[HSEsol] Cu1 Sr2(101) slab (space group I4/mcm), 12.9 Å slab: theoretical band gap = 0.00 eV
[r2SCAN+D3(BJ)] Rh12 Sc1 Zr3 (space group P4/mmm): density of states within about 0.4 eV of the Fermi level = 0.832 states/eV per atom
[MS-PBEl] S2 Se1 Te1 W2 (space group Imm2) (remark: doubtful: it includes the strain energy of another functional's geometry): energy of mixing from WSSe and WSTe in the P-6m2 structure = -2.655 meV/atom
[r2SCAN+rVV10] Co4 Pd1 Zr1 (space group F-43m), Pt-on-Co substitution (Pt_{Co}), sublattice concentration 1/16: density of states within about 0.4 eV of the Fermi level = 0.887 states/eV per atom, spin polarisation near the Fermi level = -60.95 %, net spin moment of the cell = 23.61 μB, largest spin moment on one atom = 1.826 μB
[DFT (PBEsol)] ScNiCu (space group I4mm), (110) surface, 11.3 Å film: surface energy = 1.41 J/m2
[r2SCAN meta-GGA] Sr3HfGe2O9 (space group P-3m1), P substituting for O (next to 1 Ge and 1 Hf), 1 in 27: net spin moment of the cell = 1 μB, largest spin moment on one atom = 0.380 μB
[r2SCAN meta-GGA] Ag3 Hf2 Pd1 (space group P4mm): density of states within about 0.4 eV of the Fermi level = 0.387 states/eV per atom
[HSE06 hybrid DFT] MoO3 (space group P1): theoretical widest gap near the Fermi level = 2.738 eV, theoretical gap between filled and empty levels = 2.738 eV; vs experiment: MoO3 (α): band gap = 3.0 eV (approximate, reported values vary from 2.7 to 3.2 eV)
[evGW@r2SCAN] beta-Y2Si2O7, Sn-on-Si substitution (Sn_{Si}), sublattice concentration 1/6: theoretical widest gap near the Fermi level = 7.359 eV, theoretical gap between filled and empty levels = 7.359 eV
[r2SCAN+rVV10] N7 Nb1 Ti4 Zr2 (space group Immm), Mn-on-Ti substitution (Mn_{Ti}) (site 1 of 2), dopant: Mn, 12.5%: density of states within about 0.4 eV of the Fermi level = 0.368 states/eV per atom, spin polarisation near the Fermi level = -1.08 %, net spin moment of the cell = 4.5 μB, largest spin moment on one atom = 4.018 μB
[HSE06 hybrid DFT] Cu1 Ru4 Ti5 (space group P4/m): density of states within about 0.4 eV of the Fermi level = 0.427 states/eV per atom
[r2SCAN meta-GGA] Ag1 S1 Se2 Ta1 (space group Cmc2_1): density = 7.748 g/cm³, mean distance to the nearest neighbour = 2.552 Å, lattice constant a = 3.487 Å, lattice constant b = 14.71 Å, lattice constant c = 8.000 Å, mean distance from S to its 4 nearest neighbours = 2.660 Å
[HSE06 hybrid DFT] Ru6 Ti5 W1(001) slab (space group Immm), 6.5 Å slab: theoretical band gap = 0.00 eV
[DFT-LDA] Mg3 Pt6 Si2 Zn1 (space group R3m): density of states within about 0.4 eV of the Fermi level = 0.257 states/eV per atom
[r2SCAN meta-GGA] Nb2 Ta2 Ti1(110) slab (space group C2/m), 4.3 Å slab: mean distance to the nearest neighbour = 2.579 Å, distance between the film's outermost nuclei = 2.993 Å, shortest distance between two atoms = 2.559 Å
[HSE06 hybrid DFT] Cu3 Ga2 Sc1(10-10) slab (space group P6_3/mmc), 10.7 Å slab: density of states within about 0.2 eV of the Fermi level = 0.339 states/eV per atom